Calculated properties

Crystal & System & Functional & Remark & Result \\
\hline
bare (110) surface of GaAs & etch step *GaCl + Cl2(g) → *GaCl-Cl + Cl (on 1 As), where Cl is shared with Ga (Cl2 splitting its Cl-Cl bond; once the site has reacted with 1 Cl2), 1.35 nm² surface cell & rev-vdW-DF2//r²SCAN+rVV10 & not checked against measurements; a barrierless path may exist; a higher saddle may lie on the way; a lower path may exist; the molecule first splits at other atoms; the saddle covers only a later part of the step; the saddle covers only part of the step & reverse barrier 0.25 eV \\
OH⁻-mediated Ge–Si bond scission in the SiGe model cluster Ge(OH)F$_2$-SiH$_3$ in water & 3 additional explicit water molecules, 1 M etchant, associative mechanism & ωB97M-V/SMD//B3LYP-D4 & this method missed its lab check; ωB97M-V's barriers for Ge and SiGe are far above those from measured etch rates & ΔG‡(25 °C, largest rise from reactants or any earlier minimum) 151.4 kJ/mol; lg(k/s⁻¹) per bond from Eyring theory at 25 °C and c(etchant) = 1 mol/L -13.7; log10 of the bimolecular Eyring rate constant per bond (L mol⁻¹ s⁻¹, 25 °C, dilute limit) -4.1 \\